DFT results

Within DFT (r2SCAN), a regular Si-Si bond near the interface of SiO2 on relaxed Si0.25Ge0.75(001) (1.3 Å into the Si0.25Ge0.75 from interface 2, at a site bonded to 1 Ge + 2 O + 1 Si, Fermi level at the VBM of Si0.25Ge0.75) (remark: one site in one model; not checked against measurements) is found to have a formation energy from the neutral site as built (charge 0) of 0.00 eV.

Zn on Mg's site in MgAl2O4 spinel (Fd-3m) was studied in r2SCAN with HSE06 band edges, where its only stable charge equals 0.00 e.

Within ωB97M-V//ωB97X-D3(BJ), gaseous CoHBr(CO)2(NO) (remark: spin-contaminated) is found to have a ground-state spin multiplicity of 1.

Within DFT (r2SCAN), Al on Ge's site next to N on O's site in rutile GeO2 (P42/mnm) (charge +4, C1 symmetry, atom: the defect's N, with 2 O as neighbours) (remark: the defect has a further local mode, which wasn't calculated; further local modes may be missing) is found to have an on-site force constant (stiffest axis, with all other atoms held) of 48.6 eV/Å², an on-site force constant (middle axis, with all other atoms held) of 46.5 eV/Å² and an on-site force constant (softest axis, with all other atoms held) of 9.63 eV/Å².

Within RPBE//rev-vdW-DF2, the reaction Ru(C6H6)(chd)* → Ru(chd)* + C6H6* on Al-terminated RuAl(100) precovered with 22.3 Ru per nm² (1.61 nm² cell, chd: 1,3-cyclohexadiene) (remark: the saddle has no imaginary mode on a rigid slab; the program warned about an electronic state; the search may have missed a lower arrangement of the layer; an earlier saddle may be higher; it binds differently on the clean surface; the clean surface's value is doubtful) is found to have an energy of the transition state less that on the clean surface, both relative to the gas of -5.66 eV.

A substitutional Rh impurity at the Al site (Rh<sub>Al</sub>) in α-Al<sub>2</sub>O<sub>3</sub> (R-3c) (charge +1, spin 1/2, about C1 symmetry, nucleus: Al with 6 O at 1.82 to 2.05 Å, 2.7 Å from the atom with the most spin) was studied in DD-PBE0 on HSE06 geometries (remark: the isotropic part lacks core polarization), where its isotropic ²⁷Al hyperfine coupling a equals 5.91 MHz and its axial ²⁷Al hyperfine coupling b (A∥ = a + 2b) equals 1.28 MHz.

Within r2SCAN ΔSCF on HSE06 geometries, an O atom (bonded to 3 Al at 1.76 to 1.90 Å; 2.6 Å from the defect's centre; 3.0 Å into the amorphous Al2O3 from the interface) at interstitial H (charge -1; 3.1 Å into the amorphous Al2O3 from the interface) in a stack of a-ZrO<sub>2</sub>/a-Al<sub>2</sub>O<sub>3</sub> stack (remark: atoms' shifts narrowly missed their lab check; one small model of the interface; includes a wider rearrangement of the stack; includes this model's interface dipole) is found to have a core-level O 1s binding-energy shift (relative to the mean line inside the amorphous ZrO2 without the defect) of 0.74 eV.

a shorted capacitor of polar (Pca21) Hf0.5Zr0.5O2 (001) between Ti-ended TiN(111) electrodes (8 cation planes thick, ordered alloy, rock-salt TiN strained to fit the film, abrupt single-domain model, polarization counted from cubic fluorite, with Ta in place of the metal of the electrode's first plane at its top interface, polarized away from the top interface) was studied in LDA on r2SCAN+rVV10 geometries (remark: not checked against measurements; the film became distorted at an interface), where its out-of-plane electric field in the film (negative if it opposes the polarization) equals -2.8 MV/cm.

Within RPBE on r2SCAN geometries, substitutional Ge on the Ru site in amorphous Ru<sub>72</sub>B<sub>28</sub> (mean over sites) (remark: the same calculation in r2SCAN missed its lab check; a learned potential made the glass; some hops end in hardly any well; some hops don't start from their lowest state; some hops differ from the host atom's; only 2 sites gave a value; sites were chosen for an easy hop of the host's atom) is found to have an activation energy of the vacancy hop relative to Ru's own (barrier difference less binding) of -0.74 eV.

An ordered monolayer of the silanetriol C11H27NO3Si (O-H* + R-Si(OH)3 → O-Si(OH)2R* + H2O, R = 11-aminoundecyl) on hydroxylated (0001) surface of α-quartz SiO<sub>2</sub> (geminal silanols, 9.7 OH/nm²) (4.87 molecules per nm², 1 per cell) was studied in rev-vdW-DF2 (remark: not checked against measurements; the silanes aren't cross-linked; includes a rearrangement of the surface), where its reaction energy per molecule (from the uncoated surface and the gas, negative if favourable) equals -1.36 eV and its reaction energy per area (from the uncoated surface and the gas, negative if favourable) equals -6.6 eV/nm².

Within optB88-vdW//rev-vdW-DF2, the surface reaction SiCl<sub>2</sub>I<sub>2</sub>_ads → SiClI<sub>2</sub>_ads + Cl_ads on NiSi(010) terminated by both Ni and Si atoms (axis convention b < a < c) (remark: the same calculation in rev-vdW-DF2 missed its lab check; the path may rise further; only an estimate, as no saddle converged) is found to have an activation barrier from the adsorbed reactant of 0.15 eV and an energy of the transition state relative to the gas-phase reactant of -0.75 eV.

Within harmonic transition-state theory on rev-vdW-DF2, H loss from adsorbed AlH(CH<sub>3</sub>)<sub>2</sub> to give Al(CH<sub>3</sub>)<sub>2</sub>* and H* on the Al/Ir termination of IrAl(110) in the presence of preadsorbed Ir (15.6 atoms nm⁻²) (1.02 nm² cell) (remark: this method missed its lab check on clean surfaces' barriers; a bond is so stretched that an adsorbate may be little more than its pieces; a pose with a barely broken bond is lower; an adsorbed state may be short-lived; it may split as it lands) is found to have a log10 of the forward rate constant in s⁻¹ (200 °C) of 9.2, a log10 of the forward rate constant in s⁻¹ (300 °C) of 9.9 and a log10 of the forward rate constant in s⁻¹ (400 °C) of 10.5.

Within r2SCAN + T-matrix and Boltzmann transport, Pd on Zn's site in wurtzite ZnO (P63mc) (charge +1, 3 unpaired electrons, no free-carrier scattering, 1e20 defects/cm³) (remark: this method missed its lab check on dopants that give free carriers; the defect's scattering is probably a little low; leaves out scattering by the defect's spin or reorientation) is found to have a lattice thermal conductivity at 300 K (perpendicular to c) of 31.0 W/(m K) and a lattice thermal conductivity at 300 K (along c) of 34.2 W/(m K).

the gas-phase protolysis MoO2(acac)2 + CH3OH → MoO2(CH3O)(acac) + Hacac (Hacac: acetylacetone (enol), acac: acetylacetonate) was studied in ωB97M-V//ωB97X-D3(BJ) (remark: this method missed its lab check on transition metals' reaction enthalpies), where its reaction enthalpy at 298 K equals 25.8 kJ/mol, its Gibbs energy of reaction at 100 °C and 1 bar equals 13.0 kJ/mol, its Gibbs energy of reaction at 200 °C and 1 bar equals 9.3 kJ/mol, its Gibbs energy of reaction at 300 °C and 1 bar equals 5.7 kJ/mol and its Gibbs energy of reaction at 400 °C and 1 bar equals 2.1 kJ/mol.

Within r2SCAN on r2SCAN+rVV10 geometries, a surface Ge atom (bonded to H, Si and Ge, and to Si of the adsorbate; 1.5 Å below the adsorbate-free surface's top heavy atom) beside reacted SiH2I2 (split into H2ISi (on Ge) and I (on Si)) on Si<sub>0.5</sub>Ge<sub>0.5</sub>(100) surface with OH bound to the Si atom and H to the Ge atom of each dimer, on alternating sides of the row (coverage 0.82 per nm²) (remark: one random arrangement of the alloy; other products may be lower) is found to have a Bader charge of Ge (ground state) of 0.08 e and a Bader charge of Ge (with the core hole, counting its charge) of -0.43 e.

Within r2SCAN+rVV10, polar orthorhombic Hf<sub>0.5</sub>Zr<sub>0.5</sub>O<sub>2</sub> (space group Pca2_1) with 6.25% of the cations replaced by Mg and 6.25% by W (stress-free, one quasi-random Hf14Zr14Mg2W2O64 cell, uniform polarization reversal through the tetragonal structure) (remark: this method missed its lab check; the tetragonal structure is distorted; real films switch at far lower fields) is found to have an intrinsic coercive field from the path's steepest slope (forward) of 12.0 MV/cm and an intrinsic coercive field from the path's steepest slope (backward) of 11.6 MV/cm.

Within DFT (r2SCAN), the Σ9 (221)[1-10] symmetric tilt grain boundary in fcc Au (pulled along its normal at 0 K with the lateral lattice held, 76-site bicrystal 5.8 Å across at its narrowest with boundaries 13 Å apart, 450 eV cutoff, strain counted from the clean bicrystal's length, tension positive) is found to have a normal stress (at 12% strain) of 7.0 GPa, a normal stress (at 15% strain) of 7.3 GPa and a normal stress (at 18% strain) of 7.3 GPa.

An O atom (bonded to 1 In and 3 Zn; 3.63 Å from the defect) at an O vacancy (charge 0; the missing O was bonded to 2 In and 1 Zn; nearest metals Zn at 1.2 Å, In at 1.9 Å, In at 2.1 Å, Zn at 3.2 Å and Zn at 3.4 Å) in amorphous In-Zn oxide (In:Zn = 1:3) was studied in LAK on r2SCAN geometries (remark: such values missed their lab check; a learned potential made the glass), where its quadrupole coupling C_Q of ¹⁷O equals -2.95 MHz.

An ordered monolayer of the alcohol C8H18O (R-OH → RO* + H*, R = octyl, H* on a surface anion) on bare rutile TiO2(110) (3.49 molecules per nm², 2 per cell) was studied in rev-vdW-DF2 (remark: this kind of calculation missed its lab check; sensitive to the slab's thickness; protons moved, so the layer isn't quite the equation's product), where its monolayer thickness (from the uncoated surface's top atom to the molecules', not counting H) equals 6.9 Å.

A Ga atom (neighbours O at 1.95, 1.96, 1.99 and 2.02 Å; nearest metal Ga at 2.99 Å; 1.83 Å from the defect) with the most spin in its sphere at an O vacancy holding one H (charge 0; as H on metal; the missing O was bonded to 3 Ga; nearest metals Ga at 1.8 Å, Ga at 2.1 Å, Ga at 2.1 Å, In at 3.2 Å and Ga at 3.4 Å) in amorphous indium gallium oxide with an atomic In:Ga ratio of 1:5 was studied in LAK on r2SCAN geometries (remark: a learned potential made the glass; it may ionize in a larger cell; this form is never the stable one in HSE06), where its net s spin on the atom (in its PAW sphere) equals 0.095 electrons, its net p spin on the atom (in its PAW sphere) equals 0.068 electrons and its net d spin on the atom (in its PAW sphere) equals 0.013 electrons.

oxidation of the Si-H bond of Si(SiH<sub>3</sub>)F<sub>2</sub>-H by H<sub>2</sub>O<sub>2</sub> in HF-containing aqueous solution, Si(SiH<sub>3</sub>)F<sub>2</sub>-H modelling Si (3 further explicit waters, etchant at 1 mol/L, its parts already together, multistep oxidation) was studied in r2SCAN-D4/SMD//B3LYP-D4 (remark: this method missed its lab check; in ωB97M-V/SMD it lies below a neighboring minimum, so is no barrier from that side), where its Gibbs energy of the first transition state relative to the separated reactants (Si-O forms and H transfer, 25 °C) equals 23.1 kJ/mol.

An ordered monolayer of the carboxylic acid C7H6O2 (R-COOH → RCOO* + H*, R = phenyl, H* on a surface anion) on bare RuO<sub>2</sub>(110) surface (2.55 molecules per nm², 1 per cell) was studied in BEEF-vdW on rev-vdW-DF2 geometries (remark: not checked against measurements; r2SCAN+rVV10's magnetism here may be an artefact; without spin, though the layer may be magnetic), where its reaction energy per molecule (from the uncoated surface and the gas, negative if favourable) equals -2.45 eV.

An O atom (bonded to 3 Ga; 2.81 Å from the defect) at an O vacancy (charge +2; the missing O was bonded to 2 Ga and 1 Zn; nearest metals Zn at 2.2 Å, Ga at 2.7 Å, Ga at 3.3 Å, Ga at 3.5 Å and Zn at 3.5 Å) in amorphous Ga-Zn oxide (Ga:Zn = 2:1) was studied in LAK on r2SCAN geometries (remark: such values missed their lab check; a learned potential made the glass), where its quadrupole coupling C_Q of ¹⁷O equals 5.66 MHz.

The La-F pair (La<sub>Hf</sub>–F<sub>O</sub>) in ordered Hf<sub>0.5</sub>Zr<sub>0.5</sub>O<sub>2</sub> (Pc) (polar orthorhombic phase, Hf and Zr in alternate (001) planes, charge -1, spin 1/2, on the O site with 1 Hf and 2 Zr at a mean 2.11 Å, about C1 symmetry, nucleus: Hf with 7 O at 2.05 to 2.25 Å, 3.21 Å from the atom with the most spin) was studied in hybrid DFT (HSE06) (remark: hardly checked against measurements for such a metal; the isotropic part lacks core polarization), where its principal ¹⁷⁷Hf hyperfine value (smallest in size) equals 0.22 MHz, its principal ¹⁷⁷Hf hyperfine value (middle in size) equals -9.74 MHz and its principal ¹⁷⁷Hf hyperfine value (largest in size) equals -12.3 MHz.